1. acetylacetone (enol) adsorbed on amorphous SiO2 with 4.1 Si-CH3 per nm², coverage 0.69 per nm², intact: RPA+rSE@PBEsol//r2SCAN+rVV10 (remark: not checked against measurements; one small patch, and a learned potential made the glass; at best metastable, as a reacted form is lower in r2SCAN+rVV10) adsorption energy (negative if bound) -0.63 eV
2. SiMe2Cl2 adsorbed on Ru(0001), with a full layer of H in fcc hollows, coverage 0.99 per nm², intact: rev-vdW-DF2 (remark: not checked against measurements) adsorption energy (negative if bound) -0.38 eV